Compound, Space group, Case, Theory, Remark, Substitutional energy [eV]
Zr₃Ag₃In₂, Pmm2, "In-site Zn (site 2 of 2), 1 out of 8", PBEsol, -, 0.39
Sn2Si3, C2/m, "Sb substituting for Sn (next to 1 Si and 3 Sn), 1 in 12", PET-MAD-S 1.6 (machine-learned potential), -, 0.07
SrAl2Si2, P-3m1, "Sn substituting for Al, 1 in 12", r2SCAN, -, 0.88
AuAg3, P63/mmc, "Ga substituting for Au, 1 in 6", PET-OMat-S (machine-learned potential), -, 0.07
L12 AlCu₃, -, "Cu-site Cd, 1 out of 24", PBE, -, 0.85
hafnium germanate, Cmmm, "Ge-site Sb, (010) biaxial strain ε∥ = -0.8% (ordered-cell indexing), 1 of 4 sublattice sites", PBE, doubtful: it includes the strain energy of another functional's geometry, 2.05
silver copper sulfide, Pnma, "Cu-site Cd, 1 out of 8", PBE, -, 0.47
GaAlAsSb, P3m1, "Sb-site Te, (0001) biaxial strain ε∥ = -2% (ordered-cell indexing), 1 of 9 sublattice sites", PET-MAD-S 1.6+D3(BJ) (machine-learned potential), -, -0.23
Sn₃Ge₃N₈, Pm, "Sn-site Al (site 2 of 3), 1 out of 6", LDA, -, -2.20
Mg₂SnSiN₄, I-4, "Mg-site Bi (site 1 of 2), 1 out of 8", BLYP, doubtful: it includes the strain energy of another functional's geometry, 6.03
TaNbAl₆, C2/m, "Al-site Hg (next to 8 Al, 3 Nb and 1 Ta), 1 out of 18", PET-OMat-S (machine-learned potential), -, 1.23
AlInN₂, P3m1, "N-site C (site 2 of 6), 1 out of 24", SevenNet-l3i5+D3(BJ) (machine-learned potential), -, 3.59
Mg₂PtSi, P6₃/mmc, "Pt-site Fe, 1 out of 8", MACE-MPA-0 (machine-learned potential), -, 1.78
TiZrCN, R3m, "C-site P, 1 out of 7", r2SCAN, -, 1.13
C15 ScAl₂, -, "Sc-site Zr, 1 out of 8", r²SCAN+SOC, -, -0.23
In₆TeSe₃S₂, -, "S-site P in a sheet, 1 out of 6", MACE-MPA-0+D3(BJ) (machine-learned potential), -, 1.69
O1-NiO2, P-3m1, "Au substituting for Ni, under -0.5% of biaxial strain in the (0001) plane, 1 in 9", PBE+D3(BJ), doubtful, 3.68
Hf5S6Se4, P3m1, "Bi substituting for Hf (site 4 of 5), 1 in 15", LDA, doubtful: it includes the strain energy of another functional's geometry, 4.75
HfNbO4, P-4m2, "Bi substituting for Nb, 1 in 4", MACE-MPA-0 (machine-learned potential), -, 0.97
WTiS₂Te₂, P-6m2, "Te-site Sb, 1 out of 8", PET-OMat-S (machine-learned potential), doubtful: it includes the strain energy of another functional's geometry, 0.48
TiNiSi₂, Pmmm, "Ti-site Nb, 1 out of 8", PBEsol, -, 0.61
ReNCl4, I4, "W substituting for Re, 1 in 4", r²SCAN+rVV10, doubtful: it includes the strain energy of another functional's geometry, -0.12
ZrN, P63/mmc, "B substituting for N, under +0.8% of biaxial strain in the (0001) plane, 1 in 18", PBEsol, -, 3.27
Hf₄C₃N, Pm-3m, "C-site Se, 1 out of 12", LAK, doubtful: it includes the strain energy of another functional's geometry, 2.60